{"compound": "SiH(CH3)3* → Si(CH3)3* + H* on Cp-precovered Mo(110) (2.3 Cp/nm²)", "system": "surface cell area 1.75 nm²", "method": "optB88-vdW//rev-vdW-DF2", "remark": "the same calculation in rev-vdW-DF2 missed its lab check on clean surfaces' barriers; any barrier to entering the layer is left out", "energy of the transition state relative to the gas-phase reactant [eV]": -0.69}
{"compound": "reaction Ir(MeCp)(chd)* → Ir(MeCp)* + chd* on Ir(111) precovered with 1.2 (MeCp) per nm²", "system": "1.61 nm² cell, chd: 1,3-cyclohexadiene", "method": "harmonic transition-state theory on RPBE//rev-vdW-DF2", "remark": "the path may rise further; any barrier to entering the layer is left out; only an estimate, as no saddle converged; may be too fast, as any rise to the separated fragments isn't counted", "log10 of the reaction probability per collision from the gas (300 °C, if the layer doesn't block it)": -24.1}